First-principles data

With DFT (PBEsol), we obtain for Pt₅Mn₄ (space group I4/mmm, No. 139) (remark: not the ground state) a density of 15.36 g/cm^3, a mean nearest-neighbour (NN) spacing of 2.690 Å, a lattice constant a of 8.292 Å, a length of lattice vector c of 3.758 Å and an avg. NN distance at the Pt site (8 neighbors) of 2.715 Å.
Calculations on SnSeO5 (space group C2/c) with r2SCAN meta-GGA yield a density of 4.582 g/cm^3, a mean nearest-neighbour (NN) spacing of 1.733 Å, a lattice constant a of 6.996 Å, a lattice parameter b of 8.791 Å, a length of lattice vector c of 7.185 Å and a cell angle beta (conventional cell) of 114.4 °.
With r2SCAN meta-GGA, we obtain for PdSrS (space group I4₁md, No. 109) a density of 5.799 g/cm^3, a mean nearest-neighbour (NN) spacing of 2.691 Å, a lattice constant a of 4.163 Å, a length of lattice vector c of 14.95 Å and an avg. NN distance at the S site (3 neighbors) of 2.448 Å.
Calculations on GeSSe (space group Pm, No. 6) with r2SCAN+rVV10 yield a density of 4.760 g/cm^3, a mean nearest-neighbour (NN) spacing of 2.457 Å, a lattice constant a of 6.065 Å, a lattice parameter b of 3.507 Å, a length of lattice vector c of 12.05 Å and a cell angle beta (conventional cell) of 90.26 °. When GeSSe (α) is measured, the density is 4 g/cm³.
Calculations on Ni₃Co₂Ru₂ (space group Cmmm, No. 65) with r2SCAN meta-GGA yield a density of 9.943 g/cm^3, a mean nearest-neighbour (NN) spacing of 2.406 Å, a lattice constant a of 3.857 Å, a lattice parameter b of 17.21 Å, a length of lattice vector c of 2.495 Å and an avg. NN distance at the Ru site (12 neighbors) of 2.592 Å.
Calculations on AuBa₂N (space group R3m, No. 160) with r2SCAN meta-GGA yield a density of 7.181 g/cm^3, a mean nearest-neighbour (NN) spacing of 2.928 Å, a lattice constant a of 4.045 Å, a length of lattice vector c of 23.77 Å and a minimum nearest-neighbour distance for Au of 3.394 Å.
Calculations on CuScSr₂O₆ (space group Fm-3m, No. 225) with r2SCAN meta-GGA yield a density of 5.225 g/cm^3, a mean nearest-neighbour (NN) spacing of 2.071 Å, a lattice constant a of 7.845 Å and an avg. NN distance at the Cu site (6 neighbors) of 1.874 Å.
Calculations on MoNb₂Ge₂ (space group P4/mbm, No. 127) with r2SCAN meta-GGA yield a density of 8.743 g/cm^3, a mean nearest-neighbour (NN) spacing of 2.596 Å, a lattice constant a of 6.716 Å, a length of lattice vector c of 3.597 Å and an avg. NN distance at the Nb site (6 neighbors) of 2.679 Å.
With DFT (PBEsol), we obtain for Al₆PtNiRh₄ (space group P4/mmm, No. 123) a density of 8.721 g/cm^3, a mean nearest-neighbour (NN) spacing of 2.561 Å, a lattice constant a of 2.934 Å, a length of lattice vector c of 18.30 Å and an avg. NN distance at the Ni site (8 neighbors) of 2.494 Å.
Calculations on InCuPtHf (space group P4/nmm, No. 129) with r2SCAN meta-GGA yield a density of 12.90 g/cm^3 and a mean nearest-neighbour (NN) spacing of 2.771 Å.
With r2SCAN meta-GGA, we obtain for ZnHg₅Se₅Te (space group Pmm2, No. 25) a density of 7.481 g/cm^3, a mean nearest-neighbour (NN) spacing of 2.649 Å, a lattice constant a of 4.348 Å, a lattice parameter b of 4.369 Å, a length of lattice vector c of 18.59 Å and an avg. NN distance at the Hg site (4 neighbors) of 2.694 Å.
Calculations on Pt₆TaMg (space group P4/mmm, No. 123) with DFT (PBEsol) yield a density of 18.83 g/cm^3, a mean nearest-neighbour (NN) spacing of 2.757 Å, a lattice constant a of 3.940 Å, a length of lattice vector c of 7.814 Å and an avg. NN distance at the Pt site (12 neighbors) of 2.778 Å.
With r2SCAN+D3(BJ), we obtain for HfSnS₂Se₂ (space group C2/m, No. 12) a density of 5.847 g/cm^3, a mean nearest-neighbour (NN) spacing of 2.598 Å, a lattice constant a of 13.74 Å, a lattice parameter b of 3.701 Å, a length of lattice vector c of 6.523 Å and a cell angle beta (conventional cell) of 117.3 °.
Calculations on Mg₂Hg₂SSe₃ (space group P3m1, No. 156) with HSE06 hybrid DFT yield a density of 5.534 g/cm^3, a mean nearest-neighbour (NN) spacing of 2.574 Å, a lattice constant a of 4.249 Å, a length of lattice vector c of 13.80 Å and a mean first-shell distance ⟨R⟩ for the Hg site of 2.636 Å.
Calculations on CdAsI (space group P2₁/m, No. 11) with rVV10 yield a density of 5.011 g/cm^3, a mean nearest-neighbour (NN) spacing of 2.697 Å, a lattice constant a of 4.510 Å, a lattice parameter b of 4.164 Å, a length of lattice vector c of 11.31 Å and a cell angle beta (conventional cell) of 101.4 °.
Calculations on Pt₄VSe₁₀ (space group C2/m, No. 12) with r2SCAN+rVV10 yield a density of 8.522 g/cm^3, a mean nearest-neighbour (NN) spacing of 2.515 Å, a lattice constant a of 12.50 Å, a lattice parameter b of 3.691 Å, a length of lattice vector c of 13.88 Å and a cell angle beta (conventional cell) of 99.25 °.
Calculations on Al₃Cu₂CoTiScLi (space group Pm, No. 6) with r2SCAN meta-GGA yield a density of 4.671 g/cm^3, a mean nearest-neighbour (NN) spacing of 2.530 Å, a lattice constant a of 7.096 Å, a lattice parameter b of 2.917 Å, a length of lattice vector c of 7.139 Å and a cell angle beta (conventional cell) of 118.1 °.
Calculations on IrRe₃ (space group Pm-3m, No. 221) (biaxial ε_∥ = +1%, (001) plane) with r2SCAN meta-GGA yield a density of 21.24 g/cm^3, a mean nearest-neighbour (NN) spacing of 2.739 Å, a min. Re–1NN distance of 2.739 Å, a longest Re–neighbour distance in the first coordination sphere of 2.767 Å and an out-of-plane strain normal to (001) of -1.061 %.
Calculations on Sb₇O₅F₁₁ (space group C2, No. 5) with DFT (PBEsol) yield a density of 5.628 g/cm^3, a mean nearest-neighbour (NN) spacing of 2.082 Å, a lattice constant a of 13.91 Å, a lattice parameter b of 5.449 Å, a length of lattice vector c of 8.988 Å and a cell angle beta (conventional cell) of 98.77 °.
Calculations on LuRbS₂ (space group P6₃/mmc, No. 194) with DFT (PBEsol) yield a density of 5.331 g/cm^3, a mean nearest-neighbour (NN) spacing of 2.831 Å, a lattice constant a of 3.933 Å, a length of lattice vector c of 15.10 Å and an avg. NN distance at the Lu site (6 neighbors) of 2.690 Å.
Calculations on SnNi5 (space group P-62m) with DFT (PBEsol) yield a density of 9.721 g/cm^3, a mean nearest-neighbour (NN) spacing of 2.502 Å, a lattice constant a of 4.432 Å, a length of lattice vector c of 4.138 Å and an avg. NN distance at the Sn site (12 neighbors) of 2.581 Å.
Calculations on Hf₃P₄ (space group C2/m, No. 12) with r2SCAN meta-GGA yield a density of 7.700 g/cm^3, a mean nearest-neighbour (NN) spacing of 2.573 Å, a lattice constant a of 12.30 Å, a lattice parameter b of 3.684 Å, a length of lattice vector c of 6.401 Å and a cell angle beta (conventional cell) of 101.4 °.
With HSE06 hybrid DFT, we obtain for Ga₄ScY₃O₁₂ (space group Pm, No. 6) a density of 6.064 g/cm^3, a mean nearest-neighbour (NN) spacing of 2.015 Å, a lattice constant a of 5.190 Å, a lattice parameter b of 7.530 Å, a length of lattice vector c of 5.483 Å and a cell angle beta (conventional cell) of 90.19 °.
Calculations on WLa₄As₂Te (space group P2/m, No. 10) with r2SCAN meta-GGA yield a density of 6.914 g/cm^3, a mean nearest-neighbour (NN) spacing of 2.990 Å, a lattice constant a of 7.636 Å, a lattice parameter b of 4.301 Å, a length of lattice vector c of 7.809 Å and a cell angle beta (conventional cell) of 107.8 °.
With r2SCAN meta-GGA, we obtain for Ga₄AlCu₃Ca₂ (space group P-4m2, No. 115) a density of 5.372 g/cm^3, a mean nearest-neighbour (NN) spacing of 2.601 Å, a lattice constant a of 4.060 Å, a length of lattice vector c of 10.81 Å and a mean first-shell distance ⟨R⟩ for the Ga site of 2.509 Å.
With r2SCAN+D3(BJ), we obtain for Nb2Zr2Se7Te (space group Pm) a density of 6.011 g/cm^3, a mean nearest-neighbour (NN) spacing of 2.640 Å, a lattice constant a of 6.335 Å, a lattice parameter b of 3.637 Å, a length of lattice vector c of 12.57 Å and a cell angle beta (conventional cell) of 90.06 °.
Calculations on C10F8N2 (space group P21/c) with r2SCAN+D3(BJ) yield a density of 1.892 g/cm^3, a mean nearest-neighbour (NN) spacing of 1.308 Å, a lattice constant a of 4.609 Å, a lattice parameter b of 9.672 Å, a length of lattice vector c of 11.87 Å and a cell angle beta (conventional cell) of 94.98 °.
With r2SCAN meta-GGA, we obtain for Al₄CuIr₃ (space group I4/mmm, No. 139) (I4/mmm site ordering, fraction of unlike pairs = 50%) a density of 11.62 g/cm^3, a mean nearest-neighbour (NN) spacing of 2.575 Å, a lattice constant a of 4.184 Å and a length of lattice vector c of 24.43 Å.
Calculations on SnLuY (space group P4/nmm, No. 129) with r2SCAN meta-GGA yield a density of 7.550 g/cm^3, a mean nearest-neighbour (NN) spacing of 3.176 Å, a lattice constant a of 4.496 Å, a length of lattice vector c of 8.325 Å and an avg. NN distance at the Sn site (9 neighbors) of 3.212 Å.
Calculations on InAlSc₂S₆ (space group Cm, No. 8) with rev-vdW-DF2 yield a density of 3.331 g/cm^3, a mean nearest-neighbour (NN) spacing of 2.462 Å, a lattice parameter b of 3.629 Å, a length of lattice vector c of 6.518 Å and a mean first-shell distance ⟨R⟩ for the S site of 2.588 Å.
With r2SCAN meta-GGA, we obtain for HgKBr₃ (space group Pm-3m, No. 221) a density of 4.650 g/cm^3, a mean nearest-neighbour (NN) spacing of 3.006 Å, a lattice constant a of 5.553 Å and an avg. NN distance at the Br site (2 neighbors) of 2.776 Å.
With DFT (PBEsol), we obtain for NiFeScGe₂ (space group I-4m2, No. 119) a density of 6.970 g/cm^3, a mean nearest-neighbour (NN) spacing of 2.428 Å, a lattice constant a of 3.804 Å, a length of lattice vector c of 10.03 Å and an avg. NN distance at the Fe site (4 neighbors) of 2.297 Å.